Relaxed structures from a DFT study of interstitial O near the interface of amorphous Al2O3 on amorphous In3GaZn2O8

They can include metastable forms and reference structures, such as a clean host or a free molecule. Learned potentials proposed many of the starting structures, and made any amorphous part.

A periodic cell (Al52Ga10In30O159Zn20, charge -1, net moment 1 μB), relaxed in r2SCAN:
271
Lattice="11 0 0 0 11 0 0 0 26.1985" pbc="T T T"
O 7.548 9.477 0.232
O 0.343 10.064 0.194
In 8.232 3.527 0.411
In 2.564 3.743 0.649
O 5.54 7.168 0.616
Zn 6.963 0.245 0.817
Zn 3.614 0.336 0.78
O 9.232 5.191 0.998
Ga 5.734 5.277 1.045
O 5.982 3.185 1.141
In 3.462 7.458 1.106
In 9.399 9.096 1.086
O 1.307 7.729 1.151
O 3.858 5.221 1.413
In 0.104 6.012 1.437
Zn 0.05 2.415 1.627
O 9.179 2.244 1.71
O 3.275 9.669 1.736
O 3.294 2.034 1.911
Zn 1.338 9.713 1.961
O 1.037 3.983 2.264
O 5.859 0.119 2.414
O 9.453 7.489 2.42
O 0.866 0.787 2.558
O 8.862 10.519 2.566
O 6.535 5.631 2.743
Zn 8.469 5.726 2.718
In 5.34 2.123 2.796
O 3.923 7.263 3.167
Zn 4.139 5.197 3.423
Ga 10.332 0.085 3.516
Ga 2.344 1.532 3.475
Zn 8.874 2.725 3.545
O 0.574 6.51 3.625
O 0.256 9.437 3.645
In 4.278 9.443 3.584
O 7.166 1.963 3.945
O 9.448 4.505 4.014
Ga 10.2 7.735 4.141
O 4.721 3.53 4.2
O 6.166 8.915 4.176
In 7.269 10.697 4.154
O 3.554 0.363 4.275
In 0.654 4.431 4.326
Zn 2.312 7.124 4.32
O 10.049 1.498 4.607
In 6.434 6.886 4.581
O 2.663 5.287 4.819
O 1.778 2.575 4.887
O 8.553 7.132 5.03
O 2.957 8.712 5.251
Zn 1.19 9.492 5.402
In 6.322 2.874 5.638
O 8.85 10.155 5.584
O 6.859 4.993 5.68
O 10.857 8.101 5.922
O 6.348 0.474 5.992
Zn 4.319 0.482 6.053
In 8.969 4.992 6.071
In 3.159 3.897 6.194
O 0.119 4.848 6.317
O 5.193 6.955 6.295
In 9.178 1.037 6.485
Zn 1.2 1.588 6.534
O 4.514 2.362 6.601
O 8.148 2.951 6.745
In 8.877 8.413 6.881
O 1.183 10.657 6.894
Zn 0.395 6.57 7.089
In 3.896 8.246 7.169
Zn 5.894 5.492 7.328
O 10.63 2 7.514
O 4.309 10.295 7.63
O 2.135 2.858 7.743
O 9.373 6.433 7.67
O 1.789 7.757 7.913
In 6.447 10.758 8.02
O 4.194 4.717 8.065
O 7.192 8.749 8.079
Ga 0.93 9.47 8.252
O 8.379 0.56 8.399
In 4.019 2.544 8.689
O 5.967 1.724 8.9
In 7.811 2.778 8.853
O 6.853 4.816 8.92
O 10.181 9.163 8.858
In 0.396 3.055 9.082
Zn 8.639 5.624 9.265
O 4.386 8.038 9.304
O 9.47 3.881 9.726
Zn 2.278 7.495 9.854
O 1.806 9.666 9.878
In 3.938 10.123 9.868
O 3.241 1.096 9.979
In 4.84 5.21 10.037
In 6.587 8.204 10.034
In 9.282 0.073 10.204
O 6.052 10.271 10.246
O 10.85 1.388 10.395
O 1.791 3.775 10.437
Ga 10.167 8.069 10.417
O 8.525 7.189 10.472
Zn 1.487 0.469 10.66
O 4.634 3.253 10.717
O 0.546 6.931 10.711
Zn 5.981 1.617 10.898
O 7.977 1.698 10.882
O 3.201 6.282 11.075
O 6.035 6.436 11.198
Ga 2.999 2.788 11.542
O 9.839 9.519 11.603
In 9.3 2.976 11.82
In 1.413 5.33 11.927
O 3.728 9.531 12.016
Zn 7.902 6.321 12.166
O 2.148 1.316 12.314
In 4.481 7.464 12.275
O 10.816 4.082 12.551
O 6.283 8.564 12.564
O 5.367 1.23 12.681
O 8.024 4.5 12.71
Zn 5.523 10.338 12.699
O 2.881 4.072 12.88
O 10.071 1.387 13.217
Ga 9.892 8.957 13.387
Ga 0.887 1.484 13.583
O 8.699 7.52 13.56
In 2.435 9.449 13.633
O 0.599 8.382 13.8
O 3.417 7.53 14.002
Ga 5.922 2.069 14.176
O 0.912 5.683 14.172
O 5.708 3.893 14.275
Al 10.919 4.271 14.289
Al 7.581 4.204 14.389
Zn 3.868 4.483 14.355
In 7.046 8.398 14.525
O 7.724 2.386 14.555
O 6.221 10.314 14.642
O 1.3 10.964 14.552
O 0.877 2.869 14.783
O 9.319 9.938 14.889
In 9.284 1.103 15.123
Al 0.7 7.138 15.07
O 9.432 4.495 15.283
O 7.239 5.682 15.408
O 3.073 9.408 15.711
Al 3.623 7.638 15.846
O 5.204 1.541 15.879
O 4.008 5.738 15.891
O 5.555 7.643 15.929
O 10.219 7.349 16.007
Al 8.825 6.226 16.148
Al 1.798 10.526 16.24
Al 5.932 10.971 16.198
O 2.981 3.506 16.298
O 1.935 6.933 16.283
Al 5.712 5.795 16.406
Al 1.231 2.634 16.547
Al 9.627 9.091 16.484
O 7.721 0.422 16.627
O 8.03 8.091 16.564
O 10.368 2.041 16.715
Al 2.349 5.196 16.669
O 2.068 1.126 16.875
Al 4.502 2.828 16.942
O 0.3 9.754 16.939
O 0.634 4.337 17.009
O 5.703 4.121 17.223
Al 9.745 3.659 17.253
O 5.482 9.806 17.4
Al 6.465 8.189 17.486
O 8.543 10.488 17.485
O 8.818 5.207 17.646
O 8.031 2.837 17.789
O 3.856 7.749 17.877
O 6.499 6.361 17.993
Al 7.221 4.386 18.138
O 2.598 10.266 18.246
Al 7.983 1.173 18.369
O 4.207 1.982 18.436
O 2.525 5.307 18.431
Al 4.07 9.392 18.376
Al 2.529 1.126 18.719
Al 0.834 9.654 18.662
O 1.429 2.596 18.761
Al 2.667 6.971 18.928
Al 1.063 4.4 19.046
O 6.485 0.598 19.139
O 10.207 3.543 19.109
O 1.305 8.036 19.168
O 6.774 8.521 19.228
O 10.121 9.142 19.244
O 0.024 5.806 19.422
O 0.772 0.245 19.547
O 9.312 1.01 19.528
Al 10.876 1.914 19.534
Al 7.16 6.795 19.693
O 7.446 4.741 19.882
Al 9.406 5.07 19.873
Al 10.625 7.479 19.893
Al 5.082 1.55 19.955
O 8.88 6.838 20.006
O 4.513 9.384 20.149
Al 6.372 9.996 20.265
Al 9.47 10.405 20.271
O 3.332 0.921 20.416
O 3.394 6.811 20.533
O 1.803 4.339 20.881
O 5.89 6.406 20.887
O 5.887 2.845 20.964
O 7.958 10.192 21.053
O 0.443 1.939 21.267
Al 6.101 4.649 21.32
Al 4.791 7.788 21.297
O 5.561 0.379 21.362
Al 0.942 0.224 21.461
O 2.061 9.85 21.539
Al 3.778 10.517 21.48
O 9.802 4.668 21.578
Al 2.908 5.522 21.621
O 0.103 7.473 21.61
O 10.404 10.425 21.74
O 6.138 8.798 21.968
Al 1.357 3.133 22.087
O 4.323 4.593 22.193
Al 6.491 1.688 22.305
Al 1.665 8.179 22.378
Al 0.061 5.783 22.484
O 3.588 8.278 22.587
Al 7.523 9.586 22.649
O 8.151 2.307 22.681
O 7.149 4.864 22.825
O 1.838 6.323 22.776
Al 8.801 4.127 22.948
O 2.736 2.444 23.014
O 0.589 4.071 23.319
O 3.962 10.936 23.287
O 1.004 0.44 23.431
Al 10.419 10.012 23.434
O 6.986 0.091 23.544
Al 4.121 3.426 23.514
O 8.945 8.917 23.471
O 5.564 2.408 23.678
O 9.758 5.902 23.728
Al 2.635 0.884 23.883
O 0.715 8.82 23.854
O 4.953 6.421 24.084
Al 6.51 5.765 24.232
Al 4.099 7.896 24.214
Al 8.553 1.555 24.262
Al 5.386 10.795 24.348
Al 9.199 7.389 24.41
O 9.814 0.339 24.562
O 9.318 3.374 24.587
O 7.504 7.124 24.833
O 5.34 9.092 24.815
Al 0.05 3.852 24.963
O 3.988 3.395 25.296
O 2.772 8.035 25.344
Al 0.518 0.607 25.362
O 2.338 0.629 25.56
O 7.445 1.79 25.642
Al 5.664 2.581 25.586
O 6.566 4.612 25.573
Al 0.98 8.405 25.62
O 5.168 0.764 25.819
O 10.223 7.77 25.785
Al 6.509 8.219 25.831
O 0.429 2.331 25.855
O 1.003 4.954 25.96

A periodic cell (Al52Ga10In30O159Zn20, charge -1, net moment 1 μB), relaxed in r2SCAN:
271
Lattice="11 0 0 0 11 0 0 0 26.1985" pbc="T T T"
O 7.559 9.49 0.225
O 0.346 10.075 0.196
In 8.227 3.538 0.421
O 5.543 7.181 0.613
In 2.568 3.751 0.652
Zn 3.612 0.343 0.778
Zn 6.978 0.256 0.823
O 9.239 5.198 0.998
Ga 5.737 5.29 1.048
O 5.982 3.19 1.138
In 3.464 7.466 1.109
O 1.308 7.738 1.149
In 9.404 9.102 1.088
O 3.862 5.23 1.412
In 0.11 6.017 1.438
Zn 0.048 2.421 1.635
O 9.178 2.249 1.712
O 3.275 9.676 1.734
O 3.291 2.037 1.907
Zn 1.339 9.719 1.969
O 1.038 3.99 2.26
O 5.862 0.123 2.408
O 9.458 7.493 2.416
O 0.863 0.791 2.562
O 8.861 10.525 2.564
O 6.54 5.638 2.741
Zn 8.474 5.731 2.723
In 5.341 2.124 2.794
O 3.921 7.266 3.168
Zn 4.138 5.198 3.428
Ga 10.329 0.086 3.524
Ga 2.345 1.537 3.478
Zn 8.872 2.724 3.55
O 0.576 6.511 3.622
O 0.254 9.439 3.647
In 4.275 9.446 3.587
O 7.164 1.963 3.948
O 9.448 4.504 4.015
Ga 10.201 7.734 4.14
O 4.723 3.53 4.193
O 6.164 8.916 4.176
In 7.266 10.699 4.158
O 3.557 0.368 4.273
In 0.654 4.432 4.325
Zn 2.313 7.123 4.326
O 10.046 1.5 4.614
In 6.433 6.887 4.585
O 2.662 5.285 4.822
O 1.773 2.576 4.889
O 8.553 7.129 5.024
O 2.951 8.717 5.25
Zn 1.184 9.493 5.408
In 6.313 2.876 5.639
O 8.85 10.155 5.581
O 6.858 4.994 5.683
O 10.855 8.096 5.922
O 6.342 0.475 5.994
Zn 4.313 0.488 6.056
In 8.967 4.981 6.077
In 3.139 3.905 6.216
O 0.12 4.846 6.315
O 5.173 6.944 6.286
In 9.168 1.035 6.492
Zn 1.186 1.59 6.536
O 4.504 2.369 6.602
O 8.135 2.947 6.753
In 8.878 8.406 6.877
O 1.164 10.657 6.899
Zn 0.39 6.565 7.095
In 3.89 8.246 7.166
Zn 5.883 5.489 7.329
O 10.617 2.008 7.515
O 4.299 10.297 7.632
O 9.368 6.422 7.671
O 2.123 2.845 7.753
O 1.782 7.753 7.911
O 7.177 8.737 8.044
In 6.44 10.752 8.02
O 4.182 4.715 8.069
Ga 0.92 9.463 8.255
O 8.371 0.553 8.407
In 4.007 2.534 8.694
O 5.956 1.713 8.909
In 7.799 2.77 8.865
O 6.841 4.816 8.923
O 10.173 9.151 8.861
In 0.372 3.031 9.107
Zn 8.641 5.608 9.273
O 4.38 8.028 9.289
O 9.449 3.861 9.747
Zn 2.272 7.484 9.853
O 1.806 9.653 9.876
In 3.94 10.117 9.873
O 3.232 1.09 10.002
In 4.831 5.203 10.044
In 6.577 8.177 9.992
In 9.255 0.054 10.218
O 6.062 10.238 10.232
O 10.826 1.362 10.411
O 1.788 3.75 10.431
Ga 10.164 8.058 10.424
O 8.518 7.186 10.462
Zn 1.468 0.442 10.668
O 4.625 3.246 10.714
O 0.537 6.907 10.7
Zn 5.961 1.634 10.914
O 7.954 1.679 10.899
O 3.198 6.276 11.073
O 6.031 6.445 11.193
Ga 2.989 2.747 11.543
O 9.85 9.511 11.612
In 9.261 2.94 11.877
In 1.412 5.298 11.914
O 3.74 9.522 12.002
Zn 7.901 6.335 12.172
O 2.095 1.298 12.318
In 4.483 7.454 12.283
O 10.805 4.045 12.552
O 6.263 8.564 12.607
O 5.314 1.224 12.681
O 8.004 4.508 12.711
Zn 5.538 10.342 12.714
O 2.885 4.048 12.859
O 10.012 1.37 13.312
Ga 9.918 8.951 13.402
O 8.713 7.524 13.546
Ga 0.833 1.463 13.595
In 2.449 9.449 13.612
O 0.631 8.354 13.767
O 3.397 7.524 13.994
O 0.953 5.638 14.143
Ga 5.907 2.013 14.199
O 5.67 3.851 14.273
Al 10.935 4.241 14.288
Al 7.51 4.174 14.364
Zn 3.834 4.433 14.367
O 7.711 2.381 14.523
In 7.082 8.464 14.527
O 1.314 10.948 14.534
O 6.358 10.426 14.636
O 0.909 2.857 14.784
Al 0.761 7.099 15.018
O 9.426 9.888 14.956
In 9.185 1.043 15.24
O 9.471 4.483 15.308
O 7.243 5.636 15.408
O 3.109 9.412 15.695
Al 3.64 7.646 15.831
O 5.233 1.534 15.92
O 4.011 5.739 15.871
O 5.56 7.64 15.914
O 10.272 7.263 15.955
Al 8.848 6.185 16.092
Al 1.847 10.541 16.19
Al 6.154 0.039 16.251
O 3.004 3.505 16.299
O 1.953 6.935 16.277
Al 5.711 5.81 16.384
Al 1.245 2.632 16.546
O 8.028 8.098 16.451
Al 9.781 8.94 16.486
O 10.402 2.061 16.747
Al 2.375 5.2 16.67
O 7.817 0.387 16.776
O 2.094 1.121 16.877
Al 4.534 2.839 16.941
O 0.672 4.349 17.016
O 0.42 9.719 16.951
Al 9.76 3.693 17.223
O 5.695 4.16 17.238
O 5.551 9.813 17.36
Al 6.514 8.2 17.454
O 8.863 5.26 17.651
O 8.026 2.931 17.76
O 3.866 7.77 17.876
O 6.542 6.376 17.979
Al 7.231 4.479 18.115
O 9.196 9.062 18.223
Al 7.902 1.273 18.294
O 2.703 10.301 18.289
O 2.553 5.321 18.435
Al 4.164 9.405 18.355
O 4.225 2.029 18.459
Al 1.007 9.69 18.639
Al 2.584 1.159 18.709
O 1.455 2.6 18.745
Al 2.693 6.985 18.924
Al 1.092 4.396 19.031
O 10.216 3.549 19.095
O 6.477 0.633 19.158
O 1.302 8.043 19.173
O 6.728 8.524 19.232
O 10.188 9.204 19.316
O 9.307 0.976 19.352
Al 10.886 1.913 19.446
O 0.056 5.791 19.432
O 0.785 0.243 19.527
Al 7.186 6.822 19.696
O 7.471 4.781 19.877
Al 9.416 5.071 19.855
Al 10.677 7.427 19.922
Al 5.086 1.584 19.977
O 8.921 6.87 20.009
O 4.525 9.408 20.157
Al 6.365 10.015 20.271
Al 9.44 10.52 20.298
O 3.326 0.958 20.438
O 3.401 6.829 20.537
O 1.82 4.339 20.874
O 5.907 6.424 20.887
O 5.912 2.868 20.974
O 7.952 10.227 21.059
O 0.423 1.949 21.215
Al 6.119 4.67 21.321
Al 4.806 7.805 21.295
Al 0.968 0.247 21.434
O 5.56 0.402 21.375
O 2.068 9.854 21.52
Al 3.784 10.538 21.478
O 9.811 4.686 21.57
Al 2.92 5.525 21.615
O 0.126 7.489 21.622
O 10.419 10.447 21.715
O 6.154 8.812 21.969
Al 1.343 3.13 22.064
O 4.337 4.606 22.189
Al 6.499 1.704 22.317
Al 1.692 8.189 22.387
Al 0.076 5.782 22.493
O 3.601 8.289 22.59
O 8.167 2.313 22.678
Al 7.527 9.603 22.662
O 7.163 4.878 22.828
O 1.851 6.323 22.776
Al 8.815 4.145 22.946
O 2.733 2.461 23.004
O 0.582 4.066 23.309
O 3.959 10.947 23.288
O 1.008 0.459 23.398
Al 10.443 10.037 23.421
O 6.985 0.103 23.547
Al 4.121 3.44 23.51
O 8.966 8.938 23.455
O 5.567 2.424 23.681
O 9.767 5.917 23.724
Al 2.634 0.901 23.874
O 0.733 8.843 23.85
O 4.962 6.429 24.081
Al 6.521 5.778 24.234
Al 4.108 7.902 24.219
Al 8.57 1.582 24.27
Al 5.384 10.806 24.349
Al 9.208 7.408 24.401
O 9.829 0.357 24.552
O 9.322 3.387 24.588
O 7.512 7.146 24.822
O 5.345 9.103 24.814
Al 0.056 3.857 24.963
O 3.987 3.403 25.292
O 2.777 8.04 25.343
Al 0.521 0.616 25.373
O 2.336 0.633 25.548
O 7.451 1.801 25.64
Al 5.663 2.587 25.587
O 6.574 4.631 25.579
Al 0.986 8.418 25.621
O 5.167 0.775 25.818
O 10.23 7.787 25.775
Al 6.516 8.233 25.831
O 0.429 2.338 25.858
O 1.009 4.961 25.953

A periodic cell (Al52Ga10In30O159Zn20, charge -2), relaxed in r2SCAN:
271
Lattice="11 0 0 0 11 0 0 0 26.1985" pbc="T T T"
O 7.568 9.41 0.248
O 0.419 10.124 0.197
In 8.374 3.488 0.252
In 2.573 3.723 0.563
O 5.617 7.084 0.592
Zn 6.908 0.16 0.807
Zn 3.61 0.351 0.755
Ga 5.776 5.193 1.027
O 9.311 5.173 0.968
O 5.993 3.151 1.112
In 3.541 7.433 1.095
In 9.433 9.13 1.113
O 1.392 7.768 1.183
O 3.889 5.183 1.396
In 0.157 6.061 1.413
Zn 0.067 2.482 1.552
O 9.198 2.27 1.701
O 3.315 9.686 1.727
O 3.309 2.042 1.903
Zn 1.373 9.743 1.962
O 1.069 4.012 2.256
O 5.857 0.101 2.441
O 9.44 7.499 2.441
O 0.871 0.848 2.548
O 8.865 10.533 2.588
O 6.569 5.594 2.735
Zn 8.498 5.696 2.659
In 5.365 2.119 2.771
O 3.964 7.256 3.164
Zn 4.116 5.15 3.394
Ga 10.357 0.14 3.479
Ga 2.35 1.58 3.473
Zn 8.859 2.728 3.525
O 0.573 6.54 3.626
O 0.259 9.478 3.644
In 4.288 9.462 3.582
O 7.163 1.958 3.96
O 9.441 4.503 4.014
O 4.718 3.499 4.176
Ga 10.179 7.744 4.157
O 6.17 8.918 4.183
In 7.274 10.706 4.188
O 3.499 0.354 4.284
In 0.644 4.449 4.296
Zn 2.325 7.129 4.283
In 6.437 6.872 4.543
O 10.007 1.486 4.627
O 2.671 5.29 4.802
O 1.753 2.592 4.901
O 8.536 7.141 5.06
O 2.934 8.709 5.244
Zn 1.179 9.514 5.41
In 6.272 2.865 5.645
O 6.841 4.987 5.665
O 8.771 10.164 5.68
O 10.824 8.135 5.93
O 6.283 0.498 5.99
Zn 4.258 0.501 6.061
In 8.952 4.974 6.075
In 3.084 3.94 6.244
O 0.118 4.895 6.277
O 5.198 6.966 6.264
In 9.171 1.051 6.533
Zn 1.151 1.636 6.572
O 4.438 2.387 6.601
O 8.087 2.951 6.762
In 8.838 8.402 6.936
O 1.082 10.689 6.905
Zn 0.359 6.596 7.082
In 3.884 8.216 7.16
Zn 5.883 5.506 7.313
O 10.569 2.173 7.471
O 4.277 10.261 7.585
O 9.341 6.401 7.686
O 2.078 2.895 7.792
O 1.762 7.757 7.913
O 4.149 4.774 8.024
In 6.422 10.772 8.005
O 7.168 8.768 8.146
Ga 0.874 9.475 8.255
O 8.356 0.578 8.445
In 3.964 2.562 8.71
O 10.144 9.109 8.846
O 5.935 1.783 8.858
In 7.772 2.82 8.884
O 6.802 4.852 8.917
In 0.322 3.066 9.163
Zn 8.584 5.652 9.321
O 4.407 8.012 9.281
O 9.395 3.897 9.805
In 3.881 10.058 9.826
O 3.231 1.014 9.885
Zn 2.157 7.477 9.88
O 1.752 9.614 9.878
In 4.744 5.284 10.012
In 6.546 8.278 10.14
O 5.973 10.368 10.172
In 9.226 0.136 10.29
O 10.887 1.289 10.264
O 1.69 3.879 10.475
O 8.464 7.235 10.492
Ga 10.099 8.113 10.469
Zn 1.53 0.464 10.675
O 4.482 3.326 10.68
Zn 5.894 1.49 10.818
O 0.445 6.943 10.791
O 7.903 1.731 10.898
O 3.119 6.311 11.06
O 5.986 6.426 11.216
Ga 2.897 2.932 11.621
O 9.802 9.577 11.628
In 9.117 2.996 12.002
O 3.573 9.498 12.013
In 1.245 5.364 12.053
O 2.057 1.423 12.284
Zn 7.828 6.468 12.253
In 4.447 7.467 12.285
O 6.168 8.692 12.416
O 5.115 1.353 12.549
O 10.877 3.788 12.629
Zn 5.262 10.428 12.725
O 8.149 4.701 12.805
O 2.787 4.189 12.969
O 9.946 1.269 13.194
Ga 9.78 9.097 13.477
Ga 0.769 1.403 13.567
O 8.512 7.76 13.552
In 2.236 9.211 13.581
Ga 5.724 2.329 13.949
O 3.205 7.242 13.882
O 0.384 8.282 13.897
O 7.562 2.426 14.145
O 5.721 4.164 14.166
Zn 3.934 4.909 14.207
O 0.503 5.644 14.213
Al 10.839 4.057 14.389
O 1.267 10.855 14.443
Al 7.643 4.284 14.459
O 6.069 10.447 14.492
In 6.897 8.547 14.601
O 0.794 2.655 14.906
O 9.339 10.055 15.005
In 8.978 1.18 15.083
Al 0.385 7.056 15.218
O 9.326 3.906 15.301
O 7.37 5.738 15.521
O 5.393 7.507 15.509
O 5.015 1.763 15.611
O 3.003 9.277 15.574
Al 3.549 7.545 15.775
Al 5.795 0.242 16.002
O 3.944 5.699 15.978
Al 1.782 10.439 16.137
O 1.81 6.841 16.21
O 9.989 7.415 16.257
O 2.931 3.483 16.353
Al 5.724 5.932 16.397
O 7.431 0.557 16.558
Al 1.371 2.578 16.618
O 7.848 8.471 16.631
Al 9.642 9.248 16.637
Al 2.287 5.147 16.652
Al 8.4 6.633 16.734
O 2.091 0.998 16.831
O 10.047 1.76 16.912
Al 4.513 2.923 16.889
O 0.564 4.227 16.935
O 0.397 9.676 16.977
Al 9.708 3.612 17.177
O 5.695 4.209 17.223
O 5.421 9.993 17.198
O 8.948 5.186 17.712
O 8.021 2.871 17.774
O 3.909 7.667 17.773
Al 7.144 9.772 17.797
O 6.805 6.322 17.898
Al 8.508 1.161 17.982
O 8.86 10.282 18.017
Al 7.256 4.403 18.126
O 2.744 10.154 18.248
O 4.322 1.89 18.296
Al 4.246 9.289 18.3
O 2.489 5.256 18.402
O 1.505 2.543 18.649
Al 2.617 1.006 18.651
Al 1.002 9.562 18.689
Al 2.793 6.894 18.89
O 6.536 0.287 19.119
O 10.307 3.519 19.129
Al 1.07 4.344 19.066
O 1.456 7.928 19.195
O 6.822 8.677 19.198
O 0.915 0.23 19.483
Al 10.962 1.884 19.501
O 0.085 5.75 19.537
Al 7.215 6.971 19.543
O 10.415 9.083 19.462
O 9.381 1.094 19.59
Al 5.212 1.423 19.79
Al 9.418 5.05 19.835
O 7.532 4.642 19.889
O 8.926 6.862 19.911
Al 10.749 7.43 19.95
Al 9.455 10.389 20.108
O 4.573 9.3 20.173
O 3.479 0.855 20.319
Al 6.413 9.964 20.423
O 3.541 6.709 20.479
O 5.918 2.805 20.826
O 1.921 4.247 20.832
O 6.018 6.434 20.775
O 8.046 10.122 21.102
O 0.561 1.898 21.226
Al 6.202 4.654 21.192
Al 4.857 7.743 21.274
Al 0.952 0.166 21.365
O 5.634 0.351 21.416
Al 3.812 10.479 21.438
O 2.103 9.831 21.545
O 9.774 4.703 21.646
Al 3.004 5.45 21.556
O 0.158 7.421 21.679
O 10.409 10.453 21.701
O 6.208 8.744 22.012
Al 1.471 3.071 22.056
O 4.433 4.555 22.146
Al 6.461 1.752 22.171
Al 1.733 8.125 22.386
Al 0.17 5.73 22.483
O 3.648 8.22 22.569
O 8.149 2.12 22.67
O 1.967 6.268 22.714
Al 7.662 9.448 22.662
Al 8.759 3.853 22.823
O 7.19 4.756 22.764
O 2.843 2.37 22.963
O 0.722 4.037 23.256
O 3.992 10.86 23.287
Al 10.536 10.005 23.383
O 1.02 0.411 23.455
Al 4.196 3.391 23.466
O 9.095 8.829 23.482
O 5.625 2.346 23.638
O 7.101 10.883 23.674
Al 2.669 0.837 23.859
O 0.814 8.8 23.872
O 10.24 5.937 23.991
O 5.075 6.38 24.058
Al 8.36 1.153 24.194
Al 6.619 5.683 24.186
Al 4.158 7.818 24.192
Al 5.421 10.696 24.332
O 9.32 3.539 24.5
Al 9.379 7.351 24.467
O 9.832 0.269 24.561
Al 0.005 4.151 24.846
O 7.644 7.037 24.797
O 5.384 9.006 24.827
O 4.058 3.383 25.249
Al 0.516 0.706 25.325
O 2.845 7.988 25.347
O 6.633 4.541 25.542
O 2.356 0.753 25.555
O 7.478 1.729 25.623
Al 5.716 2.548 25.56
Al 1.059 8.442 25.641
O 5.201 0.708 25.794
O 0.392 2.461 25.789
Al 6.591 8.12 25.788
O 10.299 7.818 25.89
O 1.1 5.031 25.956
